Calculated properties

* Eu2SiO4 (Fddd): r2SCAN meta-GGA shear elastic modulus 30 GPa, Young's modulus 83 GPa
* AgCa2SbSe4 (Cmmm, no. 65): r2SCAN+rVV10 theoretical density 5.25 g/cm3, energy relative to competing phases 20 meV/atom, cohesive energy of the solid 3.91 eV atom⁻¹